r²SCAN run on Ca3CuIn3Ge2 (No. 189) finished: plasma energy = 3.24 eV, rms band velocity at the Fermi level = 6.87 ×10⁵ m/s, ρ0λ product = 33.6 ×10⁻¹⁶ Ω m², ħω_p,min = 3.07 eV, Drude plasma energy (maximum over directions) = 3.55 eV, resistivity × MFP along the best axis = 25.8 ×10⁻¹⁶ Ω m²
r²SCAN run on Ca4SnS5 (I4/mmm) finished: electron effective mass = 0.16 m₀
r2SCAN shifted to the HSE06 gap run on Rb4Ge3B6O17 (No. 9) finished: RI (long-wavelength limit) = 1.59, electronic contribution to the dielectric constant = 2.54, refractive index n (λ = 589 nm) = 1.61, long-wavelength Δn = 0.020, birefringence (λ = 589 nm) = 0.021, V-number = 71
r2SCAN+rVV10 run on C22H12S2 (No. 1) finished: 2p orbital population per C atom (occupied states) = 3.0, 1s orbital population per H atom (occupied states) = 0.7, barycentre of the filled part of the H 1s band referenced to the valence band edge Ev = -6.77 eV, 3p orbital population per S atom (occupied states) = 3.9, barycentre of the filled part of the S 3p band referenced to the valence band edge Ev = -4.46 eV
r²SCAN run on TaPd2Zn (P4/mmm) (remark: metallic, and in good metals electrons carry most of the heat) finished: κel at 300 K from the Wiedemann–Franz relation = 63 W/mK, K/μ = 2.50, longitudinal sound velocity vL = 4.77 km s⁻¹, transverse acoustic velocity = 2.44 km s⁻¹, average sound speed v_avg = 2.73 km s⁻¹, T_Debye = 330 K, minimum lattice thermal conductivity = 0.88 W/mK
r2SCAN+rVV10 shifted to the HSE06 gap run on C2H6CsNO4S2 (P21/c) finished: RI (long-wavelength limit) = 1.60, electronic contribution to the dielectric constant = 2.56, refractive index n (λ = 589 nm) = 1.61, long-wavelength Δn = 0.042, birefringence (λ = 589 nm) = 0.044, V-number = 65
r2SCAN+rVV10 run on RbKZrBr6 (No. 163) finished: minimum Zr–Br interatomic distance = 2.64 Å, minimum K–Br interatomic distance = 3.25 Å, minimum Rb–Br interatomic distance = 3.38 Å
HSE06 run on Rb2SnO3 (No. 63) finished: calculated min. direct gap = 3.93 eV, calculated electronic band gap Eg with SOC included = 3.94 eV, calculated minimum direct band gap with spin-orbit coupling = 3.94 eV
r2SCAN+rVV10 run on CuGaI3Br (No. 1) finished: energy above hull (E_hull) = 4 meV/atom, atomisation energy per atom = 2.69 eV atom⁻¹, D_calc = 4.88 g/cm3, ΔHf (incl. SOC) = -0.512 eV atom⁻¹
r²SCAN run on CaRh3Cu2 (P6/mmm) finished: logarithmic derivative of the magnetic moment with respect to volume = 2.82, bulk modulus (K) = 144 GPa
r²SCAN run on Mg2RhPd (No. 123) finished: DOS at EF = 0.26 per eV per atom
r2SCAN+rVV10 run on Li2TcBr6 (No. 148) finished: ⟨q_Bader⟩(Li) = 0.90 e, ⟨q_Bader⟩(Tc) = 1.43 e, ⟨q_Bader⟩(Br) = -0.54 e
r2SCAN+rVV10 run on C4H5N3 (No. 36) finished: hole eff. mass (c direction) = 12 m₀, mh* (∥ b) = 42 m₀
r²SCAN run on Pd8SnBi2 (No. 12) finished: C44 = 39.3 GPa, C55 = 19.1 GPa, C66 = 37.2 GPa, C15 = -3.9 GPa, C25 = -2.6 GPa, C35 = 13.9 GPa
r²SCAN run on Ag6Zn2In (No. 15) finished: plasma energy = 7.10 eV, rms band velocity at the Fermi level = 11.8 ×10⁵ m/s, ρ0λ product = 12.0 ×10⁻¹⁶ Ω m², ħω_p,min = 6.86 eV, Drude plasma energy (maximum over directions) = 7.54 eV, resistivity × MFP along the best axis = 10.7 ×10⁻¹⁶ Ω m²
r2SCAN+rVV10 run on K4ZnBi2 (C2221) finished: D_calc = 3.81 g/cm3
r²SCAN run on Ca3RhGa3Ge2 (No. 189) finished: minimum Rh–Ga interatomic distance = 2.69 Å, minimum Ga–Ge interatomic distance = 2.73 Å, minimum Ca–Rh interatomic distance = 2.90 Å
r²SCAN run on Ca4SiP (No. 141) finished: Fermi-level DOS projected onto Ca 3d orbitals (per eV per Ca atom) = 0.52, Fermi-level DOS projected onto Si 3p orbitals (per eV per Si atom) = 0.067, Fermi-level DOS projected onto P 3p orbitals (per eV per P atom) = 0.031
r²SCAN run on Ca3Au2 (R-3) finished: lightness (L*) = 87, a* (CIELAB colour) = -1, CIELAB b* = 5, metric chroma C*ab = 5
r²SCAN run on La2LuS3 (No. 164) finished: 5d orbital population per La atom (occupied states) = 2.1, 4f orbital population per La atom (occupied states) = 0.2, centre of gravity of the occupied La 4f states with respect to the Fermi energy = -2.36 eV, 5d orbital population per Lu atom (occupied states) = 2.1, 4f orbital population per Lu atom (occupied states) = 14, centre of gravity of the occupied Lu 4f states with respect to the Fermi energy = -6.25 eV
r²SCAN run on KNaEuTaO5 (No. 129) finished: B0 = 83 GPa
r2SCAN+U run on Co2P2O7 (C2/c) finished: energy above hull (E_hull) = 9 meV/atom, D_calc = 3.90 g/cm3
r²SCAN run on SrLaPd2P2 (P63/mmc) finished: ε″ (interband, 3 eV) = 7.2, ε″ (interband, 5 eV) = 7.0
r²SCAN run on Ag4SiO4 (No. 86) finished: electron effective mass in the ab plane = 0.74 m₀, conduction-band effective mass along c = 1.2 m₀